Computed values

Within r2SCAN, In₂AgBa₄ (#139) is found to have a closest Ba–Ag contact distance of 3.64 Å and a closest Ba–In contact distance of 3.64 Å. VZr₂NaF₁₁ (#12) was studied in r2SCAN+U, where its 4d orbital population per Zr atom (occupied states) equals 1.5, its DOS-weighted average of E − E_VBM over occupied Zr 4d states equals -7.52 eV, its 3d orbital population per V atom (occupied states) equals 3.3, its DOS-weighted average of E − E_VBM over occupied V 3d states equals -0.63 eV, its 2p orbital population per F atom (occupied states) equals 5.6 and its DOS-weighted average of E − E_VBM over occupied F 2p states equals -6.37 eV. Within r2SCAN, Rb2NaAmF6 (I4/m) is found to have an n-type DOS effective mass of 27 mₑ, an effective density of states for electrons at T = 300 K of 3.5e+21 cm⁻³, a spacing of the two lowest conduction bands in the spin channel of the CBM of 2.11 eV, an energy separation to the opposite-spin conduction band minimum of 2.30 eV, an effective hole mass for density of states calculations of 25 mₑ and an effective DOS N_v (T = 300 K) of 3.1e+21 cm⁻³. CrIn₂Te₄ (#164) was studied in r2SCAN+rVV10, where its PDOS(E_F) of indium 5s orbitals per eV per atom of In equals 0.12, its PDOS(E_F) of indium 5p orbitals per eV per atom of In equals 0.056, its PDOS(E_F) of chromium 3d orbitals per eV per atom of Cr equals 0.76, its PDOS(E_F) of tellurium 5s orbitals per eV per atom of Te equals 0.027 and its PDOS(E_F) of tellurium 5p orbitals per eV per atom of Te equals 0.20. Within r2SCAN, RbCd(SCN)3 (P21/c) is found to have a 4p orbital population per Rb atom (occupied states) of 6.0, a DOS-weighted average of E − E_VBM over occupied Rb 4p states of -9.60 eV, a 4d orbital population per Cd atom (occupied states) of 10, a DOS-weighted average of E − E_VBM over occupied Cd 4d states of -7.08 eV, a 2p orbital population per C atom (occupied states) of 2.1 and a DOS-weighted average of E − E_VBM over occupied C 2p states of -3.83 eV. Within r2SCAN, Mg4In3Bi (Pmma) is found to have a ħω_p (intraband, unscreened) of 6.40 eV, a smallest principal Drude plasma energy ħω_p of 5.88 eV, a position of the lowest plasmon resonance of 11.56 eV, a quasi-static Q_LSPR (−ε_1/ε_2) at 633 nm of 1.1, a solar energy absorption of an opaque layer of 17 % and a visible light transmission (VLT) through a 10 nm film of 16 %. In₂Se (#164) was studied in r2SCAN+rVV10, where its closest In–Se contact distance equals 2.93 Å. Within r2SCAN, Am₂CuRbS₄ (#63) is found to have a modulus of the copper nuclear quadrupole coupling e²Qq/h of 10.0 MHz and a position of the highest-frequency peak in the copper NQR spectrum of 5.47 MHz. CrP (#62) was studied in r2SCAN, where its ħω_p equals 0.98 eV, its rms Fermi velocity ⟨v_F²⟩^(1/2) equals 1.62 ×10⁵ m/s, its ρ_0λ product equals 98.8 ×10⁻¹⁶ Ω m², its plasma frequency along the direction where it is lowest equals 0.88 eV, its maximum plasma frequency equals 1.14 eV and its ρλ along the most favorable axis equals 76.3 ×10⁻¹⁶ Ω m². Within r2SCAN, SrLiP₃O₉ (#2) is found to have a hole effective mass at 21° from [110] of 6.8 mₑ, a hole effective mass at 27° from [11̄0] of 13 mₑ and a hole effective mass at 14° from the c* axis of 48 mₑ. Within r2SCAN+rVV10, C₃₂H₄₀N₂S₂ (#2) is found to have an average Bader volume of C of 9.4 Å³, an average Bader volume of H of 6.6 Å³, an average Bader volume of N of 15.9 Å³ and an average Bader volume of S of 24.4 Å³. Within r2SCAN, Ti₃CrS₆ (#163) is found to have a ΔE_f of -1.49 eV atom⁻¹. Within r2SCAN, Ti2Ni3Zn (P4/mmm) is found to have an imaginary part of the interband dielectric function at 0.5 eV of 88, an imaginary part of the interband dielectric function at 0.75 eV of 49, an imaginary part of the interband dielectric function at 1 eV of 26, an imaginary part of the interband dielectric function at 1.25 eV of 19, an imaginary part of the interband dielectric function at 1.5 eV of 19 and an imaginary part of the interband dielectric function at 2 eV of 14. Within r2SCAN, AuMg₁₁Y (#12) is found to have a bulk modulus K of 47 GPa. Fe₃Ti₂Sb₂ (#160) was studied in r2SCAN, where its worst-axis ρ_0λ equals 137 ×10⁻¹⁶ Ω m². CuYS₂ (#10) was studied in HSE06, where its calculated minimum direct energy gap equals 2.48 eV and its bandgap calculated with spin–orbit coupling (SOC) equals 2.11 eV. Rh3Ge (I4/mcm) was studied in r2SCAN, where its average Bader volume of Rh equals 14.7 Å³ and its average Bader volume of Ge equals 11.6 Å³. C₉H₁₃N₅O₆ (#2) was studied in r2SCAN+rVV10, where its hole mass 8° off the a-axis equals 3.1 mₑ and its m_h* (6° from c) equals 9.2 mₑ. Within r2SCAN, V₂EuK₃O₈ (#11) is found to have a bulk modulus K of 47 GPa. Within r2SCAN, UCuSrS₄ (#11) is found to have an energy above the hull (EAH) of 34 meV/atom, a cohesive energy (E_coh) of 4.84 eV atom⁻¹, a crystallographic density D_x of 5.69 g cm⁻³ and a formation energy with SOC of -1.558 eV atom⁻¹. Within r2SCAN, Pt₂PdSr₂ (#71) is found to have an electric field gradient V_zz at Sr of -5.69 ×10²¹ V/m², a Sr quadrupolar asymmetry parameter η_Q of 0.62, a modulus of the strontium nuclear quadrupole coupling e²Qq/h of 42.0 MHz, a position of the highest-frequency peak in the strontium NQR spectrum of 6.77 MHz, an electric field gradient V_zz at Pd of 7.03 ×10²¹ V/m² and a Pd quadrupolar asymmetry parameter η_Q of 0.87. Within HSE06, C₆H₈N₂O₄ (#14) is found to have a calculated band-gap energy of 4.59 eV. Within r2SCAN+U, Mn₇F₁₈ (#2) is found to have a Curie–Weiss temperature of 245 K. Cu₈Sc (#139) was studied in r2SCAN, where its 3d orbital population per Sc atom (occupied states) equals 2.0, its Sc 3d-band center vs. E_F (occupied states) equals -2.90 eV, its 3d orbital population per Cu atom (occupied states) equals 9.8 and its Cu 3d-band center vs. E_F (occupied states) equals -3.26 eV. SnIn₂Te₂ (#12) was studied in r2SCAN+rVV10 (remark: elastically unstable), where its elastic stiffness C44 equals 32.4 GPa, its elastic stiffness C55 equals 14.6 GPa, its elastic stiffness C66 equals 2.2 GPa, its elastic stiffness C15 equals 3.4 GPa, its elastic stiffness C25 equals -5.2 GPa and its elastic stiffness C35 equals 2.2 GPa. ZnMo (#11) was studied in r2SCAN, where its ħω_p equals 4.31 eV, its rms Fermi velocity ⟨v_F²⟩^(1/2) equals 5.06 ×10⁵ m/s, its ρ_0λ product equals 14.5 ×10⁻¹⁶ Ω m², its plasma frequency along the direction where it is lowest equals 3.62 eV, its maximum plasma frequency equals 4.65 eV and its ρλ along the most favorable axis equals 12.1 ×10⁻¹⁶ Ω m². Within r2SCAN+rVV10, TiFeTe₃ (#11) is found to have a Fe-site μ_spin magnitude (incl. SOC) of 3.08 μB and a Ti-site μ_spin magnitude (incl. SOC) of 0.35 μB. Within r2SCAN, In₃Au₈Sr₃ (#12) is found to have an average Bader volume of Sr of 19.1 Å³, an average Bader volume of Au of 26.5 Å³ and an average Bader volume of In of 20.7 Å³. Within r2SCAN, Ti(PO4)F (C2/c) is found to have a closest P–O contact distance of 1.53 Å, a closest Ti–O contact distance of 1.90 Å and a closest Ti–F contact distance of 1.95 Å. Within r2SCAN, ordered BaMgGe₀.₅Si₀.₅ (#187) is found to have a mean atomic volume of 30.7 Å³/atom. Within r2SCAN+rVV10, C₅H₆AgNO₃ (#4) is found to have an energy separation between the two highest valence bands of 0.00 eV. CuRh₂Sr₂Ge₃ (#38) was studied in r2SCAN, where its bandwidth of hyperbolic dispersion equals 0.00 eV and its ⟨ε_2^inter⟩ (800–2500 nm) equals 24.